Al6B2N2AsP5 (P1) | PET-OMat-S (machine-learned potential) | formation energy per atom: -0.4 eV per atom
tetragonal CoPt4Ni2Cu (No. 99) | PBEsol | formation energy per atom: -0.1 eV per atom
tetragonal Ca2ScPd3As4 (No. 115), neutral Pd monovacancy (8-fold site), 40-atom host supercell | HISS | mean density of states in a window of roughly ±0.4 eV centred on E_F: 0.319 states/eV per atom
Na2Li2RuO4 (C2/m), Pt substituting for Li, 1 in 6 | HSE06 (remark: not the ground state) | calculated HOMO-LUMO gap: 0.922 eV | net μ_spin per cell: 7 μ_B | highest spin magnetic moment among all atomic sites: 1.594 μ_B
tetragonal AgIn2PSe2 (No. 119), (1 0 0) surface, 6.3 Å slab | MS1 (remark: doubtful: it includes the strain energy of another functional's geometry) | E_surf: 0.5 J/m2
monoclinic Y4CoPd (No. 15), (0 0 1) surface, 10.2 Å slab | LDA | E_vac − E_F: 2.4 eV
wurtz-stannite Ag2CdSiS4, As on the Cd site, substituted fraction x = 1/4 | BEEF-vdW (remark: doubtful: it includes the strain energy of another functional's geometry) | substitution energy E_sub: 2.3 eV
rhombohedral potassium niobate (No. 160), Ge on the Nb site, substituted fraction x = 1/7 | PBEsol (remark: doubtful) | net μ_spin per cell: 0.180 μ_B | highest spin magnetic moment among all atomic sites: 0.009 μ_B